Formula, Space group, Case, Functional, Remark, Result
rutile titanium(IV) oxide, P4₂/mnm, "Cr_Ti defect, charge +1, spin 1/2, about C1 symmetry, nucleus: O with 1 Cr at 1.90 Å and 2 Ti at 1.92 to 2.07 Å, 1.9 Å from the atom with the most spin", DD-PBE0 on HSE06 geometries, -, "¹⁷O isotropic hyperfine coupling constant 2.63 MHz; axial component of the ¹⁷O hyperfine tensor, (A∥ − A_iso)/2 -5.63 MHz; ¹⁷O nuclear quadrupole coupling e²Qq/h -3.07 MHz; integrated spin magnetization in the atom's Voronoi volume 0.003 electrons"
MgO (magnesium monoxide), -, "B_Mg–V_Mg, charge 0, spin 1/2, about Cs symmetry, nucleus: O with 5 Mg at 2.13 to 2.23 Å, with the most spin", DD-PBE0 on HSE06 geometries, "HSE06, which gave the structure, may spread the hole too far", "¹⁷O isotropic hyperfine coupling constant -51.3 MHz; axial component of the ¹⁷O hyperfine tensor, (A∥ − A_iso)/2 -125 MHz; ¹⁷O nuclear quadrupole coupling e²Qq/h -15.9 MHz; integrated spin magnetization in the atom's Voronoi volume 0.848 electrons"
rutile germanium oxide, -, "Cr_Ge defect, charge -1, spin 3/2, about D2h symmetry, nucleus: O with 2 Ge at 1.84 to 1.86 Å and 1 Cr at 1.94 Å, 1.94 Å from the atom with the most spin, mean of 4 alike", PBEsol on HSE06 geometries, -, "¹⁷O isotropic hyperfine coupling constant 3.22 MHz; axial component of the ¹⁷O hyperfine tensor, (A∥ − A_iso)/2 -1.81 MHz; ¹⁷O nuclear quadrupole coupling e²Qq/h 6.78 MHz; integrated spin magnetization in the atom's Voronoi volume 0.036 electrons"
monoclinic zirconium oxide, P2₁/c, "F_O–N_O, charge +1, spin 1/2, on the O site with 3 Zr at a mean 2.09 Å and the O site with 3 Zr at a mean 2.09 Å, about C1 symmetry, nucleus: O with 3 Zr at 2.04 to 2.18 Å, 2.73 Å from the atom with the most spin", hybrid DFT (HSE06), this charge is never the stable one, "¹⁷O isotropic hyperfine coupling constant -14.3 MHz; axial component of the ¹⁷O hyperfine tensor, (A∥ − A_iso)/2 -6.31 MHz; integrated spin magnetization in the atom's Voronoi volume 0.037 electrons; atomic s spin population ρs (PAW sphere) 0.002 electrons; p-projected spin magnetization within the atom's PAW sphere 0.031 electrons"
o-hafnium dioxide, Pca2₁, "C_O–Ti_Hf, charge -1, spin 1/2, on the O site with 3 Hf at a mean 2.10 Å, about C1 symmetry, nucleus: O with 3 Hf at 2.04 to 2.13 Å, 2.92 Å from the atom with the most spin", hybrid DFT (HSE06), this charge is never the stable one; the electron may be partly the host's own, "¹⁷O isotropic hyperfine coupling constant -8.28 MHz; axial component of the ¹⁷O hyperfine tensor, (A∥ − A_iso)/2 -2.50 MHz; ¹⁷O nuclear quadrupole coupling e²Qq/h 1.84 MHz; EFG asymmetry (Vxx − Vyy)/Vzz 0.74; integrated spin magnetization in the atom's Voronoi volume 0.015 electrons; atomic s spin population ρs (PAW sphere) 0.001 electrons"
HfSiO₄ (hafnium(IV) silicate), I4₁/amd, "La_Hf–Si_Hf, charge -2, spin 1/2, about C1 symmetry, nucleus: O with 1 Si at 1.63 Å and 1 Hf at 2.09 Å, 2.2 Å from the atom with the most spin", hybrid DFT (HSE06), -, "¹⁷O isotropic hyperfine coupling constant -43.5 MHz; axial component of the ¹⁷O hyperfine tensor, (A∥ − A_iso)/2 -8.31 MHz; integrated spin magnetization in the atom's Voronoi volume 0.056 electrons; atomic s spin population ρs (PAW sphere) 0.005 electrons; p-projected spin magnetization within the atom's PAW sphere 0.038 electrons"
cubic yttrium(III) oxide, Ia3̄, "Ca_Y–Ge_Y, charge +2, spin 1, on the Y site with 6 O at a mean 2.28 Å and the Y site with 6 O at a mean 2.28 Å, about C1 symmetry, nucleus: O with 3 Y at 2.25 to 2.35 Å, 4.65 Å from the atom with the most spin", DD-PBE0 on HSE06 geometries, -, "¹⁷O isotropic hyperfine coupling constant -21.7 MHz; axial component of the ¹⁷O hyperfine tensor, (A∥ − A_iso)/2 -62.2 MHz; ¹⁷O nuclear quadrupole coupling e²Qq/h -15.1 MHz; integrated spin magnetization in the atom's Voronoi volume 0.846 electrons"
beta-gallia, -, "Ca_Ga–Zn_Ga, charge -1, spin 1/2, on the Ga site with 4 O at a mean 1.84 Å and the Ga site with 6 O at a mean 2.00 Å, about C1 symmetry, nucleus: O with 3 Ga at 1.87 to 2.00 Å, 2.5 Å from the atom with the most spin", PBEsol on HSE06 geometries, -, "¹⁷O isotropic hyperfine coupling constant -24.2 MHz; axial component of the ¹⁷O hyperfine tensor, (A∥ − A_iso)/2 -27.5 MHz; ¹⁷O nuclear quadrupole coupling e²Qq/h 2.81 MHz; integrated spin magnetization in the atom's Voronoi volume 0.172 electrons"
hexagonal boron nitride, -, "O_N–O_N, at the measured lattice, charge -1, spin 1/2, about C1 symmetry, nucleus: O with 2 B at 1.40 to 1.41 Å, part of the defect, 1.41 Å from the atom with the most spin", PBEsol on HSE06 geometries, -, "¹⁷O isotropic hyperfine coupling constant -7.74 MHz; axial component of the ¹⁷O hyperfine tensor, (A∥ − A_iso)/2 -13.4 MHz; ¹⁷O nuclear quadrupole coupling e²Qq/h 5.81 MHz; integrated spin magnetization in the atom's Voronoi volume 0.075 electrons"
ZnO (zinc monoxide), -, "Pd_Zn defect, charge +2, spin 1, about C3v symmetry, nucleus: O with 1 Pd at 2.01 Å and 3 Zn at 2.05 Å, 2.01 Å from the atom with the most spin", r²SCAN on HSE06 geometries, in a test radical the isotropic part was over 25% off the all-electron value, "¹⁷O isotropic hyperfine coupling constant -2.98 MHz; axial component of the ¹⁷O hyperfine tensor, (A∥ − A_iso)/2 2.32 MHz"
sapphire (aluminium oxide), -, "Cr_Al defect, charge -2, spin 5/2, about C3 symmetry, nucleus: O with 4 Al at 1.84 to 1.99 Å, 3.14 Å from the atom with the most spin, mean of 3 alike", DD-PBE0 on HSE06 geometries, -, "¹⁷O isotropic hyperfine coupling constant -1.12 MHz; axial component of the ¹⁷O hyperfine tensor, (A∥ − A_iso)/2 -0.44 MHz; ¹⁷O nuclear quadrupole coupling e²Qq/h 2.22 MHz; integrated spin magnetization in the atom's Voronoi volume 0.012 electrons"
tetragonal strontium titanium oxide, I4/mcm, "Os_Ti defect, charge 0, spin 1, about C1 symmetry, nucleus: O with 1 Ti at 1.93 Å, 1 Os at 1.99 Å and 3 Sr at 2.67 to 2.81 Å, 1.99 Å from the atom with the most spin", DD-PBE0 on HSE06 geometries, some of the distortion may be the host's own, "¹⁷O isotropic hyperfine coupling constant -0.43 MHz; axial component of the ¹⁷O hyperfine tensor, (A∥ − A_iso)/2 -3.59 MHz; ¹⁷O nuclear quadrupole coupling e²Qq/h -3.84 MHz; integrated spin magnetization in the atom's Voronoi volume 0.056 electrons"
hexagonal lanthanum(III) oxide, P3̄m1, "Al_La–Y_La, charge +1, spin 1/2, about C1 symmetry, nucleus: O with 1 Y at 2.30 Å, 3 La at 2.41 to 2.50 Å and 1 O at 2.47 Å, 2.47 Å from the atom with the most spin", DD-PBE0 on HSE06 geometries, "a lower, rearranged state exists", "¹⁷O isotropic hyperfine coupling constant -34.5 MHz; axial component of the ¹⁷O hyperfine tensor, (A∥ − A_iso)/2 -34.5 MHz; ¹⁷O nuclear quadrupole coupling e²Qq/h -3.65 MHz; integrated spin magnetization in the atom's Voronoi volume 0.210 electrons"
ordered Hf₀.₅Zr₀.₅O₂, Pc, "W_Hf defect, polar orthorhombic phase, Hf and Zr in alternate (001) planes, charge 0, spin 1, about C1 symmetry, nucleus: O with 1 W at 2.08 Å, 2 Zr at 2.14 to 2.26 Å and 1 Hf at 2.26 Å, 2.08 Å from the atom with the most spin", hybrid DFT (HSE06), -, "¹⁷O isotropic hyperfine coupling constant 0.95 MHz; axial component of the ¹⁷O hyperfine tensor, (A∥ − A_iso)/2 2.63 MHz; ¹⁷O nuclear quadrupole coupling e²Qq/h -2.64 MHz; EFG asymmetry (Vxx − Vyy)/Vzz 0.39; integrated spin magnetization in the atom's Voronoi volume 0.059 electrons; p-projected spin magnetization within the atom's PAW sphere 0.014 electrons"
ZrSiO₄ (zirconium(IV) silicate), I4₁/amd, "Al_Si–Al_Si, charge -1, spin 1/2, about Cs symmetry, nucleus: O with 1 Si at 1.63 Å and 2 Zr at 2.13 to 2.32 Å, 2.79 Å from the atom with the most spin, mean of 2 alike", DD-PBE0 on HSE06 geometries, this charge is never the stable one, "¹⁷O isotropic hyperfine coupling constant -4.97 MHz; axial component of the ¹⁷O hyperfine tensor, (A∥ − A_iso)/2 -5.18 MHz; integrated spin magnetization in the atom's Voronoi volume 0.027 electrons"
AlN (aluminium nitride), -, "O_N–O_N, charge -1, spin 1/2, about C1 symmetry, nucleus: O with 3 Al at 1.80 to 1.91 Å, part of the defect, 1.91 Å from the atom with the most spin", r²SCAN on HSE06 geometries, this charge is never the stable one; in a test radical the isotropic part was over 25% off the all-electron value, "¹⁷O isotropic hyperfine coupling constant -7.59 MHz; axial component of the ¹⁷O hyperfine tensor, (A∥ − A_iso)/2 -5.23 MHz"